Calculated properties

| Compound | Symmetry | Theory | Result |
|---|---|---|---|
| trigonal ZrMoS3Te | No. 156 | r2SCAN+SOC | net magnetization 0.00 μ_B/atom |
| triclinic Mo3WSe12 | No. 2 | DFT-PBEsol | elastic-constant Debye temperature T_D 311.7 K |